First-principles data

At the MACE-MPA-0 (machine-learned potential) level, LaNiPdAs2 [I-4m2] (+1.5% biaxial strain in the (110) plane) shows an energy relative to the unstrained cell of 2.725 meV/atom and a mean in-plane stress, positive in tension of 1.546 GPa.